First-principles data

compound & space group & case & theory & remark & result \\
\hline
Au & Fm-3m & neutral N interstitial, 27-atom cell & DFT (PBEsol) & doubtful & D(E) averaged from about 0.4 eV below to about 0.4 eV above E$_{F}$ 0.316 states/eV per atom \\
rhombohedral Co$_{4}$AgPd$_{3}$ & #166 & - & DFT (PBEsol) & - & D(E) averaged from about 0.4 eV below to about 0.4 eV above E$_{F}$ 1.189 states/eV per atom; spin polarization around the Fermi energy -73.51 %; max. atomic spin moment m$_{s}$ 1.823 μ_B; ΔE$_{mix}$ vs. R$\bar{3}$m CoAg and R$\bar{3}$m CoPd 14.56 meV atom⁻¹ \\